| crystal | space group | theory | result |
|---|---|---|---|
| Pd4PtSn | Cmmm | r²SCAN | volume-normalised absorption cross-section of a small spherical particle in water over 400–700 nm 17 μm²/μm³; volume-normalised absorption cross-section of a small spherical particle in water over 700–1350 nm 4.1 μm²/μm³ |
| Ca12Be17O29 | F-43m | r²SCAN | G-modulus 66.0 GPa; tensile modulus 166 GPa; Poisson's ratio ν 0.26; ρ_calc 2.68 g cm⁻³; bulk modulus (K) 113 GPa; elastic anisotropy (universal index) 0.00 |